First-principles data

tetragonal HfTaC2 [P4/mmm], on the lattice of TiTaC2 / PET-MAD-S 1.6 (machine-learned potential) / lowest optical phonon at the zone centre (negative if imaginary): 145.1 cm⁻¹
monoclinic PdAu4Cu3Sn4 [C2/m] / PET-OMAD-S (machine-learned potential) / lowest optical phonon at the zone centre (negative if imaginary): 19.43 cm⁻¹
spinel CdCr2S4 / MACE-MPA-0 (machine-learned potential) / lowest optical phonon at the zone centre (negative if imaginary): 90.19 cm⁻¹
Ba2ScBiO6 [P4/mmm] / MACE-MPA-0 (machine-learned potential) / lowest optical phonon at the zone centre (negative if imaginary): 67.80 cm⁻¹
AlB2-type YB2, +1% biaxial strain in the (0001) plane / PET-MAD-S 1.6 (machine-learned potential) / lowest optical phonon at the zone centre (negative if imaginary): 324.4 cm⁻¹
Li6LaYP4 [P2/m] / SevenNet-0+D3(BJ) (machine-learned potential) / lowest optical phonon at the zone centre (negative if imaginary): 90.38 cm⁻¹
hexagonal CoRh [P-6m2] / SevenNet-0 (machine-learned potential) / lowest optical phonon at the zone centre (negative if imaginary): 110.5 cm⁻¹
gamma-TiCu [P4/nmm], at 4 GPa / EAM (force field) / lowest optical phonon at the zone centre (negative if imaginary): 176.2 cm⁻¹